Simulation summary

Crystal	Case	Functional	Remark	Result
amorphous Ga2O3	O atom (of a hydroxyl; neighbours Ga at 1.88 Å (which has 4 O), Ga at 1.94 Å (5 O); H at 0.976 Å; 0.98 Å from the defect) at interstitial H (charge +1; as a hydroxyl; nearest metals Ga at 2.4 Å, Ga at 2.5 Å, Ga at 3.0 Å, Ga at 3.1 Å and Ga at 3.2 Å), 1 eV broadening, energy scale calibrated to ZnO's measured peak	LAK with a full core hole on r²SCAN geometries	not checked against measurements; a learned potential made the glass	X-ray absorption cross-section σ at O K-edge peak 1 of 2 1.61 Mb; peak absorption cross section at the oxygen K edge (2nd peak out of 2) 0.73 Mb
amorphous indium gallium zinc oxide with an atomic ratio of In:Ga:Zn = 2:3:1	O atom (neighbours Ga at 1.84 Å (which has 4 O), Ga at 1.91 Å (5 O), In at 2.22 Å (5 O); 2.49 Å from the defect) at an O vacancy (charge 0; the missing O was bonded to 1 In and 2 Ga; nearest metals Ga at 1.5 Å, In at 1.9 Å, Ga at 2.4 Å, Ga at 3.3 Å and Ga at 3.7 Å), 1 eV broadening, energies calibrated against the measured ZnO peak	r²SCAN with half a core hole	not checked against measurements; a learned potential made the glass	X-ray absorption cross-section σ at O K-edge peak 1 of 2 1.08 Mb; peak absorption cross section at the oxygen K edge (2nd peak out of 2) 0.90 Mb
amorphous oxide of Ga and Zn in the atomic ratio 2:1	O atom (neighbours Ga at 1.82 Å (which has 4 O), Ga at 1.83 Å (4 O), Zn at 2.02 Å (4 O); 2.28 Å from the defect) at an O vacancy (charge +2; the missing O was bonded to 3 Ga; nearest metals Ga at 2.3 Å, Ga at 2.4 Å, Ga at 2.7 Å, Zn at 2.9 Å and Ga at 3.1 Å), 1 eV broadening, energies calibrated against the measured ZnO peak	r²SCAN with half a core hole	not checked against measurements; a learned potential made the glass; includes a lasting rearrangement of the glass	X-ray absorption cross-section σ at O K-edge peak 1 of 2 1.31 Mb; peak absorption cross section at the oxygen K edge (2nd peak out of 2) 0.48 Mb
amorphous oxide of In and Zn in the atomic ratio 1:5	O atom (neighbours Zn at 1.91 Å (which has 2 O), Zn at 2.00 Å (4 O), Zn at 2.09 Å (4 O), In at 2.24 Å (6 O); 2.84 Å from the defect) at an O vacancy (charge 0; the missing O was bonded to 1 In and 3 Zn; nearest metals Zn at 1.3 Å, Zn at 1.5 Å, Zn at 2.1 Å, In at 2.6 Å and In at 3.4 Å), 1 eV broadening, energies calibrated against the measured ZnO peak	r²SCAN with a full core hole	not checked against measurements; a learned potential made the glass; includes a lasting rearrangement of the glass	X-ray absorption cross-section σ at O K-edge peak 1 of 4 1.19 Mb; peak absorption cross section at the oxygen K edge (2nd peak out of 4) 0.83 Mb; oxygen K-edge X-ray absorption cross section at peak 3 of 4 0.50 Mb; σ_peak (O K-edge, peak 4 of 4) 0.41 Mb
amorphous oxide of Ga and Zn in the atomic ratio 5:1	O atom (neighbours Ga at 1.87 Å (which has 4 O), Ga at 1.88 Å (4 O), Zn at 1.93 Å (4 O); 2.53 Å from the defect) at an O vacancy (charge 0; the missing O was bonded to 2 Ga and 1 Zn; nearest metals Ga at 1.6 Å, Ga at 1.6 Å, Zn at 2.3 Å, Ga at 2.9 Å and Ga at 3.2 Å), 1 eV broadening, energies calibrated against the measured ZnO peak	r²SCAN with a full core hole	not checked against measurements; a learned potential made the glass	X-ray absorption cross-section σ at O K-edge peak 1 of 3 1.26 Mb; peak absorption cross section at the oxygen K edge (2nd peak out of 3) 0.95 Mb; oxygen K-edge X-ray absorption cross section at peak 3 of 3 0.41 Mb
amorphous indium gallium zinc oxide with an atomic ratio of In:Ga:Zn = 3:2:1	O atom (neighbours Ga at 1.82 Å (which has 4 O), In at 2.15 Å (6 O), In at 2.35 Å (6 O), In at 2.52 Å (7 O)), undefected host, quenched structure no. 4, broadening width 1 eV, energies corrected to reproduce the experimental peak in ZnO	r²SCAN with a full core hole	not checked against measurements; a learned potential made the glass	X-ray absorption cross-section σ at O K-edge peak 1 of 3 1.20 Mb; peak absorption cross section at the oxygen K edge (2nd peak out of 3) 0.65 Mb; oxygen K-edge X-ray absorption cross section at peak 3 of 3 0.54 Mb
low-density amorphous InGaZnO4 (5.53 g/cm³)	O atom (neighbours Zn at 1.92 Å (which has 4 O), Zn at 1.96 Å (4 O), Zn at 2.01 Å (4 O), Ga at 2.08 Å (5 O)), undefected host, quenched structure no. 6, broadening width 1 eV, energies corrected to reproduce the experimental peak in ZnO	r²SCAN with a full core hole	not checked against measurements; a learned potential made the glass	X-ray absorption cross-section σ at O K-edge peak 1 of 3 1.23 Mb; peak absorption cross section at the oxygen K edge (2nd peak out of 3) 0.78 Mb; oxygen K-edge X-ray absorption cross section at peak 3 of 3 0.54 Mb
amorphous oxide of In and Ga in the atomic ratio 1:5	O atom (neighbours Ga at 1.83 Å (which has 4 O), Ga at 1.86 Å (4 O), In at 2.15 Å (6 O)), undefected host, quenched structure no. 6, broadening width 1 eV, energies corrected to reproduce the experimental peak in ZnO	r²SCAN with half a core hole	not checked against measurements; a learned potential made the glass	X-ray absorption cross-section σ at O K-edge peak 1 of 3 1.17 Mb; peak absorption cross section at the oxygen K edge (2nd peak out of 3) 1.05 Mb; oxygen K-edge X-ray absorption cross section at peak 3 of 3 0.87 Mb
amorphous oxide of Ga and Zn in the atomic ratio 1:2	O atom (of a hydroxyl; neighbours Zn at 2.06 Å (which has 4 O), Zn at 2.21 Å (4 O), Zn at 2.30 Å (5 O); H at 0.973 Å; 0.97 Å from the defect) at interstitial H (charge +1; as a hydroxyl; nearest metals Zn at 2.5 Å, Zn at 2.5 Å, Zn at 2.7 Å, Zn at 2.9 Å and Zn at 3.2 Å), 1 eV broadening, energies calibrated against the measured ZnO peak	r²SCAN with a full core hole	not checked against measurements; a learned potential made the glass; includes a lasting rearrangement of the glass	X-ray absorption cross-section σ at O K-edge peak 1 of 2 1.61 Mb; peak absorption cross section at the oxygen K edge (2nd peak out of 2) 1.02 Mb
amorphous Ga-Zn oxide (Ga:Zn = 1:1)	O atom (neighbours Ga at 1.78 Å (which has 4 O), Ga at 1.78 Å (4 O)), defect-free, quenched sample 1, 1 eV broadening, energy scale calibrated to ZnO's measured peak	r²SCAN with half a core hole	not checked against measurements; a learned potential made the glass	X-ray absorption cross-section σ at O K-edge peak 1 of 2 0.94 Mb; peak absorption cross section at the oxygen K edge (2nd peak out of 2) 1.04 Mb
amorphous In-Ga-Zn oxide (In:Ga:Zn = 4:1:1)	O atom (neighbours Ga at 2.01 Å (which has 6 O), In at 2.14 Å (5 O), In at 2.19 Å (6 O)), defect-free, quenched sample 5, rearranged to a lower form, 1 eV broadening, energy scale calibrated to ZnO's measured peak	r²SCAN with a full core hole	not checked against measurements; a learned potential made the glass	X-ray absorption cross-section σ at O K-edge peak 1 of 5 0.83 Mb; peak absorption cross section at the oxygen K edge (2nd peak out of 5) 0.72 Mb; oxygen K-edge X-ray absorption cross section at peak 3 of 5 0.63 Mb; σ_peak (O K-edge, peak 4 of 5) 0.71 Mb; σ_peak (O K-edge, peak 5 of 5) 0.39 Mb
amorphous indium gallium zinc oxide with an atomic ratio of In:Ga:Zn = 2:1:2	O atom (neighbours Ga at 1.95 Å (which has 4 O), Ga at 1.99 Å (4 O), Zn at 2.11 Å (5 O), In at 2.33 Å (5 O); 1.64 Å from the defect) at an O vacancy (charge +2; the missing O was bonded to 2 In, 1 Ga and 1 Zn; nearest metals Ga at 1.6 Å, Zn at 1.9 Å, In at 2.5 Å, In at 2.7 Å and In at 3.3 Å), 1 eV broadening, energies calibrated against the measured ZnO peak	LAK with a full core hole on r²SCAN geometries	not checked against measurements; a learned potential made the glass; includes a lasting rearrangement of the glass	X-ray absorption cross-section σ at O K-edge peak 1 of 3 1.17 Mb; peak absorption cross section at the oxygen K edge (2nd peak out of 3) 0.44 Mb; oxygen K-edge X-ray absorption cross section at peak 3 of 3 0.60 Mb
amorphous indium gallium zinc oxide with an atomic ratio of In:Ga:Zn = 1:3:2	O atom (neighbours Ga at 1.80 Å (which has 4 O), Zn at 1.87 Å (4 O), Zn at 1.99 Å (3 O)), undefected host, quenched structure no. 8, broadening width 1 eV, energies corrected to reproduce the experimental peak in ZnO	r²SCAN with a full core hole	not checked against measurements; a learned potential made the glass	X-ray absorption cross-section σ at O K-edge peak 1 of 3 1.08 Mb; peak absorption cross section at the oxygen K edge (2nd peak out of 3) 1.00 Mb; oxygen K-edge X-ray absorption cross section at peak 3 of 3 0.48 Mb
amorphous indium gallium zinc oxide with an atomic ratio of In:Ga:Zn = 2:1:3	O atom (of a hydroxyl; neighbours In at 2.16 Å (which has 6 O), In at 2.20 Å (6 O), In at 2.36 Å (6 O); H at 0.975 Å; 0.98 Å from the defect) at interstitial H (charge +1; as a hydroxyl; nearest metals In at 2.5 Å, Zn at 2.6 Å, In at 2.6 Å, Zn at 2.7 Å and Zn at 2.8 Å), 1 eV broadening, energies calibrated against the measured ZnO peak	LAK with a full core hole on r²SCAN geometries	not checked against measurements; a learned potential made the glass	X-ray absorption cross-section σ at O K-edge peak 1 of 3 1.27 Mb; peak absorption cross section at the oxygen K edge (2nd peak out of 3) 0.86 Mb; oxygen K-edge X-ray absorption cross section at peak 3 of 3 0.82 Mb
amorphous oxide of In and Ga in the atomic ratio 2:1	O atom (neighbours Ga at 1.91 Å (which has 4 O), Ga at 1.97 Å (5 O), In at 2.23 Å (5 O), In at 2.26 Å (5 O); 2.9 Å from the defect) at an O vacancy (charge +2; the missing O was bonded to 2 In and 1 Ga; nearest metals Ga at 1.8 Å, In at 2.5 Å, In at 2.6 Å, In at 2.9 Å and In at 3.4 Å), 1 eV broadening, energies calibrated against the measured ZnO peak	r²SCAN with a full core hole	not checked against measurements; a learned potential made the glass; includes a lasting rearrangement of the glass	X-ray absorption cross-section σ at O K-edge peak 1 of 4 1.34 Mb; peak absorption cross section at the oxygen K edge (2nd peak out of 4) 0.62 Mb; oxygen K-edge X-ray absorption cross section at peak 3 of 4 0.59 Mb; σ_peak (O K-edge, peak 4 of 4) 0.47 Mb
amorphous oxide of In and Ga in the atomic ratio 1:1	O atom (of a hydroxyl; neighbours Ga at 1.89 Å (which has 4 O), In at 2.16 Å (5 O), In at 2.61 Å (6 O); H at 1.040 Å; 1.04 Å from the defect) at interstitial H (charge +1; as a hydroxyl; nearest metals Ga at 2.4 Å, Ga at 2.7 Å, In at 2.8 Å, In at 2.8 Å and In at 2.8 Å), 1 eV broadening, energies calibrated against the measured ZnO peak	r²SCAN with half a core hole	not checked against measurements; a learned potential made the glass	X-ray absorption cross-section σ at O K-edge peak 1 of 2 0.78 Mb; peak absorption cross section at the oxygen K edge (2nd peak out of 2) 1.32 Mb
amorphous In-Zn oxide (In:Zn = 5:1)	O atom (neighbours In at 2.11 Å (which has 5 O), In at 2.13 Å (6 O), In at 2.30 Å (5 O), In at 2.38 Å (6 O); 1.7 Å from the defect) at an O vacancy (charge +2; the missing O was bonded to 3 In; nearest metals In at 2.0 Å, In at 2.3 Å, In at 2.7 Å, In at 3.2 Å and In at 3.3 Å), 1 eV broadening, energy scale calibrated to ZnO's measured peak	r²SCAN with a full core hole	not checked against measurements; a learned potential made the glass	X-ray absorption cross-section σ at O K-edge peak 1 of 4 1.19 Mb; peak absorption cross section at the oxygen K edge (2nd peak out of 4) 0.69 Mb; oxygen K-edge X-ray absorption cross section at peak 3 of 4 0.60 Mb; σ_peak (O K-edge, peak 4 of 4) 0.34 Mb
amorphous In-Ga-Zn oxide (In:Ga:Zn = 1:4:1)	O atom (neighbours Ga at 1.83 Å (which has 4 O), Ga at 1.97 Å (5 O), In at 2.16 Å (5 O); 3.82 Å from the defect) at an O vacancy (charge 0; the missing O was bonded to 1 Ga and 2 Zn; nearest metals Zn at 1.5 Å, Ga at 1.7 Å, Zn at 1.9 Å, Ga at 3.2 Å and In at 3.6 Å), 1 eV broadening, energy scale calibrated to ZnO's measured peak	LAK with a full core hole on r²SCAN geometries	not checked against measurements; a learned potential made the glass; includes a lasting rearrangement of the glass	X-ray absorption cross-section σ at O K-edge peak 1 of 2 1.09 Mb; peak absorption cross section at the oxygen K edge (2nd peak out of 2) 0.71 Mb
amorphous oxide of Ga and Zn in the atomic ratio 1:5	O atom (neighbours Ga at 1.80 Å (which has 4 O), Zn at 1.89 Å (4 O), Zn at 1.90 Å (4 O)), undefected host, quenched structure no. 3, broadening width 1 eV, energies corrected to reproduce the experimental peak in ZnO	LAK with a full core hole on r²SCAN geometries	not checked against measurements; a learned potential made the glass	X-ray absorption cross-section σ at O K-edge peak 1 of 2 1.19 Mb; peak absorption cross section at the oxygen K edge (2nd peak out of 2) 0.44 Mb
amorphous indium gallium zinc oxide with an atomic ratio of In:Ga:Zn = 2:1:1	O atom (neighbours Ga at 1.86 Å (which has 4 O), Zn at 2.04 Å (5 O), In at 2.18 Å (6 O), In at 2.46 Å (6 O)), undefected host, quenched structure no. 7, broadening width 1 eV, energies corrected to reproduce the experimental peak in ZnO	r²SCAN with a full core hole	not checked against measurements; a learned potential made the glass	O K-edge peak absorption cross section (single peak) 1.09 Mb
amorphous indium gallium zinc oxide with an atomic ratio of In:Ga:Zn = 1:3:6	O atom (neighbours Ga at 1.81 Å (which has 4 O), Zn at 1.90 Å (4 O), Zn at 1.97 Å (4 O); 2.46 Å from the defect) at an O vacancy (charge 0; the missing O was bonded to 2 Ga and 2 Zn; nearest metals Ga at 1.5 Å, Zn at 1.6 Å, Zn at 2.3 Å, Ga at 2.7 Å and Ga at 3.5 Å), 1 eV broadening, energies calibrated against the measured ZnO peak	r²SCAN with a full core hole	not checked against measurements; a learned potential made the glass	X-ray absorption cross-section σ at O K-edge peak 1 of 4 0.57 Mb; peak absorption cross section at the oxygen K edge (2nd peak out of 4) 1.22 Mb; oxygen K-edge X-ray absorption cross section at peak 3 of 4 1.07 Mb; σ_peak (O K-edge, peak 4 of 4) 0.52 Mb
amorphous In-Ga oxide (In:Ga = 1:2)	O atom (neighbours Ga at 1.80 Å (which has 4 O), Ga at 1.85 Å (4 O), In at 2.39 Å (6 O)), defect-free, quenched sample 6, 1 eV broadening, energy scale calibrated to ZnO's measured peak	r²SCAN with half a core hole	not checked against measurements; a learned potential made the glass	X-ray absorption cross-section σ at O K-edge peak 1 of 4 1.37 Mb; peak absorption cross section at the oxygen K edge (2nd peak out of 4) 0.85 Mb; oxygen K-edge X-ray absorption cross section at peak 3 of 4 0.78 Mb; σ_peak (O K-edge, peak 4 of 4) 0.40 Mb
amorphous oxide of In and Ga in the atomic ratio 3:1	O atom (of a hydroxyl; neighbours In at 2.29 Å (which has 6 O), In at 2.40 Å (6 O), In at 2.44 Å (6 O); H at 0.981 Å; 0.98 Å from the defect) at interstitial H (charge +1; as a hydroxyl; nearest metals In at 2.5 Å, In at 2.7 Å, In at 2.9 Å, In at 3.2 Å and In at 3.3 Å), 1 eV broadening, energies calibrated against the measured ZnO peak	r²SCAN with half a core hole	not checked against measurements; a learned potential made the glass	X-ray absorption cross-section σ at O K-edge peak 1 of 2 0.80 Mb; peak absorption cross section at the oxygen K edge (2nd peak out of 2) 1.68 Mb
amorphous In-Ga-Zn oxide (In:Ga:Zn = 2:2:1)	O atom (neighbours Ga at 1.84 Å (which has 4 O), Ga at 1.88 Å (4 O), In at 2.14 Å (6 O)), defect-free, quenched sample 8, 1 eV broadening, energy scale calibrated to ZnO's measured peak	LAK with a full core hole on r²SCAN geometries	not checked against measurements; a learned potential made the glass	O K-edge peak absorption cross section (single peak) 0.98 Mb